Calculated properties

Crystal & Symmetry & System & Method & Remark & Result \\
\hline
La2Fe2CSi2 & C2/m & - & r2SCAN & - & bulk modulus K 100 GPa \\
BaCaZnIn & F-43m & - & r2SCAN & - & lowest zone-center optical phonon frequency (negative if imaginary) 57.82 cm^-1 \\
rhombohedral FeMnBr$_{4}$ & R$\bar{3}$m & - & r2SCAN & doubtful: the run may have ended in a false, metastable or unconverged electronic or spin state & density of states within about 0.4 eV of the Fermi energy 0.375 states/eV per atom \\
Zr2TiMnS6 & R3 & Cd substituting for Mn, 1 in 4 & PBEsol & - & density of states within about 0.4 eV of the Fermi energy 0.501 states/eV per atom; spin polarization ratio near the Fermi energy -17.02 %; total spin moment per cell 10.74 Bohr magnetons; highest spin magnetic moment among all atomic sites 3.681 Bohr magnetons \\
trigonal Cu$_{4}$Ba$_{3}$P$_{4}$ & P$\bar{3}$m1 & Ba-site Zr (site 2 of 2), site fraction 1/9 & AM05 & - & density of states within about 0.4 eV of the Fermi energy 0.364 states/eV per atom \\
orthorhombic AlCo$_{3}$Mn$_{2}$(010) surface & Cmmm & slab thickness = 17.8 Å & PBEsol & - & vacuum work function 4.94 eV \\
Ba2Zr3O8 & C2/m & - & PBEsol & - & bulk modulus K 109 GPa \\
Ta3Mo5 & P4/mmm & neutral Ta vacancy (site 2 of 2), 32-atom cell, Ta-rich & MACE-MPA-0 (machine-learned potential) & - & defect formation enthalpy ΔH$_{f}$ 4.27 eV \\
ZnCd$_{4}$S$_{5}$ & - & film with its surfaces parallel to the (010) planes, ≈10-Å-thick layer, film plane {110} in the underlying cubic frame, outermost S exchanged for Se & r2SCAN & - & electron affinity (EA) 4.06 eV \\
CaZrIr2 & P4/mmm & neutral Ca-on-Zr antisite, 32-atom cell & HISS & - & density of states within about 0.4 eV of the Fermi energy 0.280 states/eV per atom \\
orthorhombic SrBa$_{3}$(001) surface & Cmcm & slab thickness = 3.4 Å & r2SCAN & - & surface energy 0.38 J m-2 \\
monoclinic Mo$_{2}$SeTe$_{3}$ & Cm & free-standing 2D crystal, 1 ML & LDA & doubtful: it includes the strain energy of another functional's geometry & E$_{form}$ -0.34 eV/atom \\
Ba4Mg4AlGa3 & I4mm & - & PET-OMAD-S (machine-learned potential) & - & modulus of rigidity (Hill average) 12.14 GPa; Hill-averaged Young's modulus 31.14 GPa; largest normal-mode wavenumber at the simulation cell's Brillouin-zone center 234.6 cm^-1; mixing energy relative to BaMgGa and BaMgAl in the P4/nmm structure 1.516 meV/atom; Hill-averaged Poisson ratio 0.282; polycrystalline longitudinal elastic wave velocity v$_{l}$ 3.132 km s⁻¹ \\
monoclinic Al$_{5}$Co$_{2}$Ti$_{4}$ & P2/m & - & rVV10 & - & density of states within about 0.4 eV of the Fermi energy 0.639 states/eV per atom \\
Co$_{2}$CaP$_{2}$ & - & film with its surfaces parallel to the (100) planes, film thickness ~8 Å, plane indexed on the ordered lattice, Ba replacing the outermost Ca atoms & mBEEF & - & vacuum work function 3.04 eV \\
orthorhombic SnV$_{5}$(100) surface & Cmmm & slab thickness = 6.5 Å & r2SCAN+D3(BJ) & - & density of states within about 0.2 eV of the Fermi energy 1.215 states/eV per atom \\